Simulation summary

According to DFT-r2SCAN, Ir4Ca3Si4 in Immm has a minimum Ir–Si interatomic distance of 2.33 Å, a minimum Ca–Ir interatomic distance of 3.09 Å and a minimum Ca–Si interatomic distance of 3.12 Å. According to r²SCAN+rVV10 shifted to the HSE06 gap, BiCdSrK2Sb in Pmc21 has a refractive index along the a axis at 589 nm of 4.04, an index of refraction for b-polarized light (589 nm) of 3.71 and a refractive index at 589 nm for light polarized along c of 3.80. At the DFT-r2SCAN level, Au4AgMg in C2/m shows a color coordinate L* of 90, an a* coordinate in CIELAB color space of -4, a colour coordinate b* of 23 and a C*_ab of 24. According to DFT-r2SCAN, GaRu2Mg2 in P4/mbm has a bandwidth of hyperbolic dispersion of 0.00 eV and a ⟨ε_2^inter⟩ (800–2500 nm) of 21. According to r²SCAN shifted to the HSE06 gap, YBiSiO5 in Pbca has a direct absorption edge (α = 1 μm⁻¹) of 5.29 eV, a theoretical absorption edge offset above E_g of 0.03 eV, a direct absorption edge (α = 10 μm⁻¹) of 5.46 eV, a direct absorption coefficient at 589 nm of 0.00 per μm and a η_max of an ideal 0.5 μm thick solar cell (direct transitions only) of 0.0 %. According to r²SCAN+rVV10, C14H14N2O4 in P-1 has a hull distance of 174 meV atom⁻¹, a cohesive energy (E_coh) of 5.05 eV atom⁻¹ and a crystallographic density D_x of 1.55 g/cm^3. According to DFT-r2SCAN, PtPd2Ba4 in I-42d has an absolute value of eQV_zz/h at the palladium nucleus of 71.5 MHz and a position of the highest-frequency peak in the palladium NQR spectrum of 21.4 MHz. At the DFT-r2SCAN level, NpBa2Rb3O6 in C2/m shows a theoretical band gap of 1.1 eV. According to DFT-r2SCAN, IrMoTaTi in F-43m has a theoretical energy gap including spin-orbit interaction of 0.00 eV. According to DFT-r2SCAN, Zn3Pt2NiHf3 in P-62m has a density of states at the Fermi energy of 0.56 per eV per atom. At the r²SCAN+U level, Ta2Co4O9 in P-3c1 shows a theoretical band gap of 2.9 eV. According to DFT-r2SCAN, bowieite (Rh2S3) has a hydrostatic pressure coefficient of the energy gap of 9.2 meV/GPa, a theoretical band gap volume deformation potential of -1.48 eV, a theoretical hydrostatic deformation potential of the lowest direct gap (dE/d ln V) of -1.48 eV and a bulk modulus under hydrostatic loading of 161 GPa.